Simulation summary

interstitial O defect in the near-interface region of an amorphous Al2O3/bixbyite In2O3(001) stack, 2.7 Å into the amorphous Al2O3 from interface 2, bonded to 1 Al + 1 In + 1 O at charge +2, bonded to 3 Al at charge -2 / HISS (remark: one site in one model; not converged with the cell's size; its depth differs with its charge; the same calculation in HSE06 missed its lab check) / ε(+2/0) − E_VBM of bixbyite In2O3: 1.73 eV